| crystal | space group | case | functional | remark | substitution energy [eV] |
|---|---|---|---|---|---|
| Ag2ZnI4 | Pmn21 | Fe substituting for Zn, 1 in 4 | HSE06 | doubtful: it includes the strain energy of another functional's geometry | 0.35 |
| Co2Al5 | No. 194 | point defect Pb_Al (next to 6 Al and 6 Co), 1 of 20 replaced | LAK | doubtful: it includes the strain energy of another functional's geometry | 4.37 |
| Sn5Ge5Si2 | Pm | Sb substituting for Ge (next to 2 Ge and 2 Sn), 1 in 10 | LDA | doubtful: it includes the strain energy of another functional's geometry | 0.42 |
| LiAgAl2S4 | No. 82 | point defect P_S, 1 of 16 replaced | r2SCAN+D3(BJ)-ATM | doubtful: it includes the strain energy of another functional's geometry | 2.75 |
| La3Cu2Zn7 | No. 12 | point defect Au_Cu, 1 of 6 replaced | MACE-MPA-0 (machine-learned potential) | - | -0.65 |
| CoCuIn3 | P3m1 | Al substituting for In (next to 3 Co and 3 Cu), 1 in 18 | HSE06 | - | -0.59 |
| GaAlAsSb | No. 160 | point defect Zn_Ga (next to 4 As), 1 of 8 replaced | r2SCAN | - | 0.42 |
| CuGa3Al2O8 | No. 44 | point defect S_O (next to 2 Al and 2 Ga), 1 of 16 replaced | PBEsol | - | 3.47 |
| TaW3S5Se3 | No. 156 | point defect Nb_W (site 1 of 3), 1 of 9 replaced | MACE-MPA-0 (machine-learned potential) | doubtful: it includes the strain energy of another functional's geometry | -0.84 |
| Ba3Pb5 | Cmcm | As substituting for Pb (11-fold site), 1 in 20 | LDA | doubtful: it includes the strain energy of another functional's geometry | -0.33 |
| Pd2B | No. 58 | point defect Ti_Pd, 1 of 16 replaced | PET-OMat-S (machine-learned potential) | - | 0.39 |
| Ti2PdNiSi4 | No. 6 | point defect Zr_Ti (7-fold site), 1 of 8 replaced | r2SCAN | - | -0.34 |
| Zr5Pt3 | No. 193 | point defect Mo_Zr (8-fold site), 1 of 20 replaced | PBEsol | - | 0.39 |
| TiS2 | No. 141 | point defect In_Ti, 1 of 8 replaced | optB88-vdW | - | 3.82 |
| K5CuSb2 | No. 166 | point defect Ni_Cu, 1 of 4 replaced | r2SCAN | doubtful: the run may have ended in a false, metastable or unconverged electronic or spin state | 0.80 |
| CsCl-type RhAl | - | point defect Pt_Rh, 1 of 16 replaced | HSE06 | - | 0.82 |